First-principles data

DD-PBE0 on HSE06 geometries gives the complex formed by nitrogen substituting for oxygen and molybdenum substituting for indium in cubic indium oxide (charge +1, spin 1/2, on the In site with 6 O at a mean 2.19 Å, about C1 symmetry, nucleus: In with 5 O at 2.16 to 2.19 Å and 1 N at 2.40 Å, 3.31 Å from the atom with the most spin) a quadrupole coupling eQVzz/h of ¹¹⁵In of 180 MHz and a net spin on the atom (in its Voronoi cell) of 0.001 electrons.